Computed values

crystal  space group  case  theory  remark  result
triclinic ordered ZnSn0.25Ge0.75N2  P1  -  r2SCAN meta-GGA  -  mean distance from Sn to its 4 nearest neighbours 2.047 Å
Ag2 Al1 Cu3  -  film with its surfaces parallel to the (001) planes, around 13 Å in thickness, indices relative to the ordered structure's axes, outermost Ag exchanged for Ni  r2SCAN meta-GGA  -  density of states within about 0.2 eV of the Fermi level 0.441 states/eV per atom
cubic Mn1 Se4 Yb2  Fd-3m  neutral V_Mn, 28-atom host supercell  DFT (PBEsol)  doubtful  density of states within about 0.4 eV of the Fermi level 2.571 states/eV per atom; spin polarisation near the Fermi level 54.86 %; net spin moment of the cell 7.018 μB
tetragonal ordered CaPt2Ga1.5Al0.5  P-4m2  neutral V_Pt (site 2 of 3), 30-atom host supercell  rev-vdW-DF2  -  density of states within about 0.4 eV of the Fermi level 0.454 states/eV per atom
(1 0 0) orthorhombic Ni5 Sn1 surface  Cmmm  3.7 Å thin film  r2SCAN meta-GGA  -  theoretical band gap 0.0 eV
tetragonal Cd1 F6 Fr2 K1  I4/m  S_F (site 1 of 2), 1 out of 18  DFT (PBEsol)  -  substitution energy 3.9 eV
CaGeO3 wollastonite  -  Pb_Ge (site 3 of 3), 1 out of 6  HSE06 hybrid DFT  -  substitution energy 3.9 eV
monoclinic Cd3 Pb1 Se4  Pm  As_Se (site 1 of 4), doped with 25% arsenic  r2SCAN meta-GGA  -  theoretical widest gap near the Fermi level 0.221 eV; theoretical gap between filled and empty levels 0.000 eV
C14 HfFe2  P63/mmc  -  r2SCAN meta-GGA  -  formation energy -0.2 eV/atom
MgAl2O4  Cmcm  Mo substituting for Al, 1 in 12  r2SCAN+D3(BJ)  -  theoretical gap between filled and empty levels 2.024 eV
Sc3CoIn2  P4/mmm  (110) surface, 6.7 Å film  HSE06 hybrid DFT  -  density of states within about 0.2 eV of the Fermi level 0.504 states/eV per atom; spin polarisation near the Fermi level 14.57 %; largest spin moment on one atom 1.853 μB
(0 1 0) monoclinic Ba1 In1 Pd1 surface  C2/m  7.1 Å thin film  DFT (PBEsol)  -  surface energy 0.8 J/m2